formula  case  functional  remark  shift of the local bands in cation layer 1 caused by the defect, measured from the Fermi energy [eV]  shift of the local bands in cation layer 2 caused by the defect, measured from the Fermi energy [eV]  shift of the local bands in cation layer 3 caused by the defect, measured from the Fermi energy [eV]  shift of the local bands in cation layer 4 caused by the defect, measured from the Fermi energy [eV]  shift of the local bands in cation layer 5 caused by the defect, measured from the Fermi energy [eV]  shift of the local bands in cation layer 6 caused by the defect, measured from the Fermi energy [eV]
a shorted capacitor of polar (Pca21) ZrO2 (111) between Ru(0001) electrodes  6 cation planes thick, hcp Ru strained to fit the film, abrupt single-domain model, polarization counted from cubic fluorite, polarized from bottom to top, with one O vacancy just under cation plane 6 from the bottom (by its place in the cubic fluorite), on a site that is threefold in the bulk, one per 46 Å², neutral cell, planes counted from the interface that the polarization points away from  r2SCAN+rVV10  not checked against measurements  -0.07  -0.20  -0.33  -0.41  -0.50  0.09